DFT (r2SCAN) predicts that a (01$\bar{1}$8) slab of Th$_2$Y$_2$N$_3$ (space group R$\bar{3}$m, no. 166) has a surface energy of 1.12 J/m².
r2SCAN+U gives CuLiO$_2$ (space group C2/m, no. 12) a density of 4.59 g/cm³ and an energy above competing phases of 17 meV/atom.